According to a mean-field microkinetic model on optB88-vdW//rev-vdW-DF2 (worse than guessing on published processes), thermal atomic layer deposition of iridium on the Ir(111) surface from Ir(EtCp)(chd) followed by O₂ (doses: 10 Pa for 2 s then 100 Pa for 10 s, with 5 s purges, chd: 1,3-cyclohexadiene) (remark: this model missed its lab check; the model has no sink for the precursor's carbon, so any that stays limits growth; no sign that the precursor is stable; near this end, the outcome rests on a by-product's vapour pressure, which is very unsure) has an upper edge of the ALD window within the scanned range of 50 to 400 °C of 375 °C.
At the a mean-field microkinetic model on r2SCAN+rVV10//rev-vdW-DF2 (worse than guessing on published processes) level, thermal ALD of Rh on Rh(211) from Rh(C2H4)2Cp, then O2, then H2 (doses: 10 Pa for 2 s then 100 Pa for 10 s then 100 Pa for 10 s, with 5 s purges) (remark: this model missed its lab check; every site acts as a step edge in the model; the precursor already loosens a ligand as it lands; the model has no sink for the precursor's carbon, so any that stays limits growth; no sign that the precursor is stable; saturation is unsure, as dense layers rebuild the surface; the slab's lower magnetic state isn't used) shows an upper edge of the ALD window within the scanned range of 50 to 400 °C of 400 °C.
At the a mean-field microkinetic model on rev-vdW-DF2 (worse than guessing on published processes) level, Ru growth on Ru(0001) by thermal ALD with sequential pulses of Ru(DMPD)(EtCp) (DER) and O₂ (doses: 10 Pa for 2 s then 100 Pa for 10 s, with 5 s purges, dmpd: 2,4-dimethylpentadienyl) (remark: this model missed its lab check; the model has no sink for the precursor's carbon, so any that stays limits growth; no sign that the precursor is stable; rests on which adsorbates are assumed to crowd each other; the precursor may go on decomposing, so the real window may end far lower; the film may be impure) shows an upper edge of the ALD window within the scanned range of 50 to 400 °C of 400 °C.